Computed values

Task: estimate the rev-vdW-DF2 result for atomic Ag on a single SnS2 sheet (1T polytype, isolated adatom) (remark: the same calculation in r2SCAN+rVV10 missed its lab check on barriers).
Answer: Ed (hopping, easiest direction) 0.279 eV

Q: What does DFT-PBEsol give for one Ag atom on an otherwise adsorbate-free monoclinic HfO2(-111) slab (remark: the same calculation in r2SCAN+rVV10 missed its lab check on barriers)?
A: The Ed (hopping, easiest direction) is 0.298 eV and the second-lowest directional hopping barrier for surface diffusion is 0.298 eV.

Task: estimate the DFT-PBEsol result for an individual Ag atom on the (111) surface of Au (remark: the same calculation in r2SCAN+rVV10 missed its lab check on barriers).
Answer: Ed (hopping, easiest direction) 0.100 eV

Task: estimate the RPBE result for an individual Si atom on the (111) surface of Rh (remark: the same calculation in r2SCAN+rVV10 missed its lab check on barriers).
Answer: Ed (hopping, easiest direction) 0.304 eV

Task: estimate the r2SCAN+rVV10 result for an individual Ga atom on the (100) surface of Pd (remark: this method missed its lab check on barriers; the slab's magnetism may be an artefact).
Answer: Ed (hopping, easiest direction) 0.938 eV and exchange-mechanism migration barrier of the adatom at the surface 0.755 eV

Task: estimate the RPBE result for a single S adatom on clean ZrN(100) (remark: the same calculation in r2SCAN+rVV10 missed its lab check on barriers; the program warned about an electronic state).
Answer: Ed (hopping, easiest direction) 0.115 eV

Task: estimate the r2SCAN+rVV10 result for a single Co adatom on Cu(111) with Sb in a quarter of its top layer (remark: not checked against measurements; the added element's arrangement is assumed).
Answer: Ed (hopping, easiest direction) 0.319 eV

Q: What does rev-vdW-DF2 give for a single Ti adatom on bare InAs(110) (remark: the same calculation in r2SCAN+rVV10 missed its lab check on barriers; the adatom is metastable, as it's lower once it enters or rearranges the surface; it may sink or react before it hops; it lies within the top layers, so is no ordinary adatom; functionals disagree on its spin)?
A: The Ed (hopping, easiest direction) is 1.805 eV.

Q: What does DFT-PBEsol give for a single V adatom on bare InP(110) (remark: the same calculation in r2SCAN+rVV10 missed its lab check on barriers; the adatom is metastable, as it's lower once it enters or rearranges the surface; it may sink or react before it hops; it lies within the top layers, so is no ordinary adatom; assumes that the spin changes freely along the path; functionals disagree on its spin)?
A: The Ed (hopping, easiest direction) is 1.099 eV.

Task: estimate the rev-vdW-DF2 result for a lone Sn adatom on the Ru(0001)-(1×1)-H surface with H at the fcc sites (remark: the same calculation in r2SCAN+rVV10 missed its lab check on barriers).
Answer: Ed (hopping, easiest direction) 0.617 eV

Q: What does HSE06//r2SCAN+rVV10 give for Hf/β-Si3N4(0001) (single adatom, clean surface) (remark: the same calculation in r2SCAN+rVV10 missed its lab check on barriers; the adatom is metastable, as it's lower once it enters or rearranges the surface; it may sink or react before it hops; the surface is metastable, as it has a lower form)?
A: The Ed (hopping, easiest direction) is 2.676 eV.

Q: What does HSE06//r2SCAN+rVV10 give for a single Nb adatom on monolayer WSe2 (remark: the same calculation in r2SCAN+rVV10 missed its lab check on barriers; the adatom is metastable, as it's lower once it enters or rearranges the surface)?
A: The Ed (hopping, easiest direction) is 0.368 eV.

Task: estimate the DFT-PBEsol result for an individual Cl atom on the (211) surface of Mo (remark: the same calculation in r2SCAN+rVV10 missed its lab check on barriers).
Answer: Ed (hopping, easiest direction) 0.516 eV and second-lowest directional hopping barrier for surface diffusion 0.630 eV

Q: What does HSE06//r2SCAN+rVV10 give for Ag single adatom on wurtzite-structure ZnO (10-10), no adsorbates (remark: the same calculation in r2SCAN+rVV10 missed its lab check on barriers)?
A: The Ed (hopping, easiest direction) is 0.128 eV and the second-lowest directional hopping barrier for surface diffusion is 0.399 eV.

Task: estimate the rev-vdW-DF2 result for a single W adatom on monolayer h-BN under 1.5% of biaxial tension (remark: the same calculation in r2SCAN+rVV10 missed its lab check on barriers; the saddle is unconfirmed; assumes that the spin changes freely along the path; functionals disagree on its spin).
Answer: Ed (hopping, easiest direction) 0.067 eV

Q: What does HSE06//r2SCAN+rVV10 give for a single Ge adatom on 4H-SiC(0001) with one H bonded to each top Si atom (remark: the same calculation in r2SCAN+rVV10 missed its lab check on barriers; the adatom is metastable, as it's lower once it enters or rearranges the surface; it may sink or react before it hops; it has partly or wholly broken a bond of the surface; assumes that the spin changes freely along the path)?
A: The Ed (hopping, easiest direction) is 1.016 eV.